{"compound": "bare Si(100), with buckled dimers (p(2×2)) versus methylated amorphous SiO2 (a model of SiOCH), with 2.8 Si-CH3 and 1.4 OH per nm²", "system": "initial uptake of SnCl4 with no inhibitor, precursor at 10 Pa", "method": "transition-state theory on HSE06-D3(BJ)//r²SCAN+rVV10 (no better than guessing on published processes)", "remark": "r2SCAN+rVV10 missed its lab check on sticking probabilities; first steps on ideal surfaces, not a film's selectivity; one patch of a glass that a learned potential made; the slab may have a lower form; this approach missed its lab check on selectivity; uptake on bare Si may be too high", "log10 of the uptake rate on bare Si over that on SiOCH (250 °C)": 5.7, "log10 of the uptake rate on bare Si over that on SiOCH (400 °C)": 5.4, "log10 of the uptake rate on bare Si over that on SiOCH (550 °C)": 5.1}